Calculations on a neutral zinc-site vacancy (V$_{\mathrm{Zn}}$) (site 2 of 8) in triclinic MgCdZn$_{8}$Te$_{10}$ in No. 1 (40-atom host supercell, chemical potentials taken from the elemental phases) with r2SCAN+D4 (remark: doubtful: it includes the strain energy of another functional's geometry) yield a formation energy of 2.72 eV.
With DFT (LDA), we obtain for a neutral sulfur-site vacancy (V$_{\mathrm{S}}$) in tetragonal In$_{2}$CuMnS$_{4}$ in No. 121 (32-atom host supercell, chemical potentials taken from the elemental phases) (remark: doubtful: it includes the strain energy of another functional's geometry) a formation energy of 2.04 eV.
Calculations on a neutral platinum-site vacancy (V$_{\mathrm{Pt}}$) in hexagonal Nb$_{2}$PtGa$_{3}$ in No. 194 (36-atom host supercell, chemical potentials taken from the elemental phases) with PET-OMAD-S (machine-learned potential) yield a formation energy of 1.92 eV.
With DFT-PBEsol, we obtain for neutral gold on the yttrium site (Au$_{\mathrm{Y}}$) (next to 4 Al and 3 Au) in orthorhombic Y$_{4}$Au$_{3}$Al in No. 25 (32-atom host supercell, chemical potentials taken from the elemental phases) a formation energy of 0.42 eV.